Calculated properties

Formula	Symmetry	Method	Remark	Magnetic moment per atom [Bohr magnetons per atom]
tetragonal TiAg2Li2S4	I-42m, No. 121	DFT-HSE06	-	0.0
orthorhombic Ac2NCl3	Ibam, No. 72	r²SCAN+rVV10	-	0.0
rhombohedral FeV2B7	R-3m, No. 166	DFT-r2SCAN	-	0.0
rhombohedral Ti2ScMgO6	R3, No. 146	r²SCAN+rVV10	the magnetic order is undecided	0.1
orthorhombic VSr4Sb3O14	Pmc2_1, No. 26	r²SCAN+U	-	0.0
orthorhombic calcium tetraboride (CaB4)	Pnma, No. 62	DFT-r2SCAN	-	0.0
PaU2B3N3	Cmcm	DFT-r2SCAN	-	0.0
monoclinic Sn2Hf5S12	C2/m, No. 12	DFT-PBE	-	0.0
monoclinic Ag3NaO4	C2/m, No. 12	DFT-r2SCAN	-	0.0
cubic platinum disulfide (PtS2)	Fd-3m, No. 227	r²SCAN+rVV10	-	0.0
triclinic Mn3La4O12	P-1, No. 2	DFT-r2SCAN	-	0.0
Tl3TaTe4	I-43m	PBE0	-	0.0
rhombohedral sodium hexachloropalladate(IV) (Na2PdCl6)	R-3, No. 148	r²SCAN+rVV10	-	0.0
orthorhombic Tc9MoLi11O40	Amm2, No. 38	DFT-r2SCAN	-	0.0
SbAsO3	F-43m	DFT-PBE	-	0.0
orthorhombic ThPbF6	Pmn2_1, No. 31	r²SCAN+rVV10	-	0.0
dittmarite-type KNiPO4·H2O	-	r²SCAN+U+rVV10	-	0.0
orthorhombic Zn4Ni4La3	Immm, No. 71	DFT-PBE	-	0.0
tetragonal Al2CoThGe	I4mm, No. 107	DFT-r2SCAN	-	0.0
tetragonal Eu3BN3	P4/mmm, No. 123	DFT-r2SCAN	-	3.0
rhombohedral CrFeF6	R-3, No. 148	r²SCAN+rVV10	-	0.2
orthorhombic Mn3CuKS4	Cmme, No. 67	DFT-PBE	-	0.0
tetragonal AgBaP	I4_1md, No. 109	r²SCAN+rVV10	-	0.0
tetragonal ScCsF4	P4/mbm, No. 127	r²SCAN+rVV10	-	0.0
LiLuPb	P-62m	DFT-r2SCAN	-	0.0
monoclinic PtAgCsTe2	P2/m, No. 10	DFT-r2SCAN	-	0.0
hexagonal Ga3U5N	P6_3/mcm, No. 193	DFT-r2SCAN	-	0.4
cubic Pd6Y2B	Fm-3m, No. 225	DFT-r2SCAN	-	0.0
orthorhombic GaK3As2	Ibam, No. 72	rev-vdW-DF2	-	0.0
monoclinic GaCaLiN2	P2_1/c, No. 14	r²SCAN+rVV10	-	0.0
P4S3Br2	P21/m	r²SCAN+D4	-	0.0
cubic HfHo3N4	Pm-3m, No. 221	DFT-r2SCAN	4f moments left out	0.0